First-principles data

* one adsorbed Zn atom on an Ni(111) substrate: transition-state theory on RPBE (remark: the same calculation in r2SCAN+rVV10 missed its lab check on barriers; only a scale, as the barrier is under 3 kT) Γ_hop per path in the easiest direction at 25 °C 1.7e+11 s⁻¹, Γ_hop per path in the easiest direction at 100 °C 2.6e+11 s⁻¹, Γ_hop per path in the easiest direction at 250 °C 4.3e+11 s⁻¹, Γ_hop per path in the easiest direction at 400 °C 5.6e+11 s⁻¹